DFT results

gaseous CaF, name: calcium monofluoride by B2GP-PLYP-D3(BJ)//ωB97X-D3(BJ) (remark: not checked against measurements) → vertical ionization energy 5.92 eV, adiabatic ionization energy 5.88 eV, vertical electron affinity 0.90 eV, adiabatic electron affinity 0.94 eV, anion vertical detachment energy 0.96 eV
gaseous MgH(NHMe), name: hydrido(methylamido)magnesium by ωB97M-V//ωB97X-D3(BJ) (remark: not checked against measurements) → vertical ionization energy 8.04 eV, adiabatic ionization energy 7.73 eV, adiabatic electron affinity 0.07 eV, anion vertical detachment energy 0.58 eV
gaseous GeN, name: germanium mononitride by PBE0-D3(BJ)//ωB97X-D3(BJ) (remark: not checked against measurements) → vertical ionization energy 9.58 eV, adiabatic ionization energy 9.21 eV, vertical electron affinity 2.56 eV, adiabatic electron affinity 2.62 eV, anion vertical detachment energy 2.65 eV
gaseous Zn(NH2), name: amidozinc by ωB97M-V//ωB97X-D3(BJ) (remark: not checked against measurements) → vertical ionization energy 8.02 eV, adiabatic ionization energy 7.97 eV, vertical electron affinity 1.11 eV, adiabatic electron affinity 1.21 eV, anion vertical detachment energy 1.30 eV
gaseous c-Si6H12, name: cyclohexasilane by B2GP-PLYP-D3(BJ)//ωB97X-D3(BJ) → vertical ionization energy 9.44 eV, adiabatic ionization energy 8.71 eV, adiabatic electron affinity 0.06 eV
gaseous SiCl2(PMe3), name: dichloro(trimethylphosphine)silicon by CCSD(T)//ωB97X-D3(BJ) (remark: not checked against measurements) → vertical ionization energy 7.84 eV, adiabatic ionization energy 7.11 eV, adiabatic electron affinity 0.17 eV, anion vertical detachment energy 2.15 eV
gaseous N2, name: nitrogen by CCSD(T)//ωB97X-D3(BJ) → vertical ionization energy 15.59 eV, adiabatic ionization energy 15.54 eV
gaseous SiH2(iPr), name: dihydrido(isopropyl)silicon by CCSD(T)//ωB97X-D3(BJ) (remark: not checked against measurements) → vertical ionization energy 8.00 eV, adiabatic ionization energy 6.98 eV, vertical electron affinity 0.74 eV, anion vertical detachment energy 1.75 eV
gaseous ZrH(NHMe)3, name: hydridotris(methylamido)zirconium by PBE0-D3(BJ)//ωB97X-D3(BJ) (remark: not checked against measurements) → vertical ionization energy 8.09 eV, adiabatic ionization energy 7.53 eV
gaseous TaCl2I, name: dichloroiodotantalum by r²SCAN-D4//ωB97X-D3(BJ) (remark: not checked against measurements; a ground state's spin is unsure) → vertical ionization energy 7.40 eV, adiabatic ionization energy 7.23 eV, adiabatic electron affinity 1.56 eV
gaseous Al(O2CH), name: (formato)aluminium by r²SCAN-D4//ωB97X-D3(BJ) (remark: not checked against measurements) → vertical ionization energy 8.33 eV, adiabatic ionization energy 8.03 eV
gaseous TeH(SiMe3), name: hydrido(trimethylsilyl)tellurium by CCSD(T)//ωB97X-D3(BJ) (remark: not checked against measurements) → vertical ionization energy 8.23 eV, adiabatic ionization energy 7.99 eV
gaseous IrCp(PF3), name: (cyclopentadienyl)(trifluorophosphine)iridium by ωB97M-V//ωB97X-D3(BJ) (remark: not checked against measurements; a ground state's spin is unsure) → vertical ionization energy 7.22 eV, adiabatic ionization energy 6.88 eV, vertical electron affinity 1.33 eV, adiabatic electron affinity 1.76 eV
gaseous Te(OEt)2, name: diethoxotellurium by PBE0-D3(BJ)//ωB97X-D3(BJ) (remark: not checked against measurements) → vertical ionization energy 8.03 eV, adiabatic ionization energy 7.65 eV, adiabatic electron affinity 1.24 eV, anion vertical detachment energy 2.70 eV
gaseous RhBr3, name: rhodium tribromide by ωB97M-V//ωB97X-D3(BJ) (remark: not checked against measurements; a ground state's spin is unsure) → vertical ionization energy 9.64 eV, vertical electron affinity 3.10 eV, adiabatic electron affinity 4.20 eV
gaseous Mg(EtCp), name: (ethylcyclopentadienyl)magnesium by ωB97M-V//ωB97X-D3(BJ) (remark: not checked against measurements) → vertical ionization energy 6.49 eV, adiabatic ionization energy 6.28 eV, vertical electron affinity 0.80 eV, adiabatic electron affinity 1.14 eV, anion vertical detachment energy 1.37 eV